First-principles data

r2SCAN gives monoclinic Cd2HgTeSe2 [#8] an atomic volume of 31 Å³/atom. PBEsol gives monoclinic Al3V2 [#12] (uniaxially strained by +2% along [001], zero transverse strain) a calculated bandgap of 0.0 eV. HSE06+D3(BJ) predicts that monoclinic ThCaI6 [#12] has a hole conductivity effective mass (directional harmonic mean) of 1.128 mₑ, a Hill-averaged shear modulus GH of 9.74 GPa, a Young's modulus (Voigt–Reuss–Hill average) of 24.61 GPa and a polycrystalline Poisson's ratio ν (Hill average) of 0.263. HSE06 gives monoclinic ScLa3Se4O4 [#5] an atomic volume of 20 Å³/atom. SevenNet-0 (machine-learned potential) gives NaCuAl2O4 [R-3m] (1 + 1 superlattice) a formation energy per atom of -2.2 eV per atom. N12 predicts that SrS2 [Immm] has a lowest zone-centre optic mode frequency (negative when imaginary) of 115.8 1/cm. LDA gives monoclinic ZrHf2S2Te4 [#12] an electronic density of states near the Fermi level (within about 0.4 eV) of 0.246 states/eV per atom. PBEsol+SOC gives rhombohedral CuNi2Co [#166] a calculated bandgap of 0.0 eV. PET-MAD-S 1.6 (machine-learned potential) predicts that monoclinic AgZn3Mg2Sr2Si4 [#8] has an atomic volume of 20 Å³/atom. HSE06 gives monoclinic CdLi2SiSe2Te2 [#5] an atomic volume of 27 Å³/atom. HSE06 predicts that orthorhombic Mg2Hg2S3Se [#25] (remark: without LO-TO splitting) has a highest optical phonon frequency at Γ of 363 1/cm. r2SCAN predicts that orthorhombic Pb3SrS4 [#65] (remark: doubtful) has a hole conductivity effective mass (directional harmonic mean) of 0.162 mₑ. r2SCAN predicts that orthorhombic HfSr2S4 [#55] has a me* of 0.59 mₑ. RPA@r²SCAN gives orthorhombic CoMo [#51] (remark: doubtful: it includes the strain energy of another functional's geometry) a formation energy per atom of 0.1 eV per atom. WC gives trigonal Si5C [#156] a calculated bandgap of 0.0 eV. HSE06 gives cubic CuPdZrMg [#216] an electronic density of states near the Fermi level (within about 0.2 eV) of 0.689 states/eV per atom and a mean carrier speed at the Fermi energy of 4.596 10⁵ m/s. HSE06 gives orthorhombic Ga2RhMg3 [#71] ([100] axis strained uniaxially by -1%) (remark: doubtful: it relaxed to a cell whose proportions differ from the given one's by over 8%) an atomic volume of 18 Å³/atom. r2SCAN predicts that rhombohedral Bi4Ir4TeSe3 [#146] has an atomic volume of 22 Å³/atom. r2SCAN gives rhombohedral Y2NiSiO6 [#148] an atomic volume of 10 Å³/atom. BLYP gives trigonal Al3NiCoRu [#156] an atomic volume of 13 Å³/atom. MACE-MPA-0 (machine-learned potential) gives orthorhombic AgRb2Sb [#63] a formation energy per atom of -0.4 eV per atom. r2SCAN predicts that tetragonal GaZnY2 [#123] has an atomic volume of 23 Å³/atom. LDA gives tetragonal NbRb2SeCl5 [#107] (remark: doubtful) a me* of 1.80 mₑ. r²SCAN+rVV10 predicts that cubic PtNi3N [#221] has a calculated bandgap of 0.0 eV. LDA gives monoclinic PbSnGe3Si3 [#6] a lowest zone-centre optic mode frequency (negative when imaginary) of 44.17 1/cm. revTPSS gives trigonal Al3N2As [#156] a calculated bandgap of 0.0 eV. optB88-vdW gives orthorhombic Mn2STe [#31] (under 1.5 GPa) an electronic density of states near the Fermi level (within about 0.2 eV) of 0.607 states/eV per atom, a degree of spin polarisation around EF of -50.10 % and a maximum local spin moment of 4.288 μB. HSE06 predicts that tetragonal BiCe2O2 [#139] (remark: doubtful: it relaxed to a cell whose proportions differ from the given one's by over 8%) has an electronic density of states near the Fermi level (within about 0.2 eV) of 0.131 states/eV per atom, a degree of spin polarisation around EF of 2.75 % and a maximum local spin moment of 0.922 μB. PET-MAD-S 1.6 (machine-learned potential) gives tetragonal CdMgSi2Sb4 [#82] an atomic volume of 30 Å³/atom. MACE-MPA-0 (machine-learned potential) gives rhombohedral mercury titanate [#148] a formation energy per atom of -2.0 eV per atom. HSE06 predicts that orthorhombic ZnMgSe2 [#31] has a lowest zone-centre optic mode frequency (negative when imaginary) of 47.54 1/cm. PET-MAD-S 1.6 (machine-learned potential) gives orthorhombic InTlFrCl3 [#65] an atomic volume of 37 Å³/atom.